{"formula": "sulfur(IV) oxide", "sg": "Aea2", "xc": "r2SCAN+D3(BJ)", "energy of formation [eV/atom]": -1.10}
{"formula": "ZnRuLaB2", "sg": "I-4m2", "xc": "DFT-LDA", "energy of formation [eV/atom]": -0.13}
{"formula": "La6N4SeS", "sg": "C2/m", "xc": "DFT-LDA", "density of states within about 0.4 eV of the Fermi level [states/eV per atom]": 0.205}
{"formula": "YPt4In", "sg": "F-43m", "xc": "PET-OMat-S (machine-learned potential)", "longitudinal speed of sound in a polycrystal [km/s]": 3.985, "transverse speed of sound in a polycrystal [km/s]": 1.960, "elastic Debye temperature [K]": 247.3}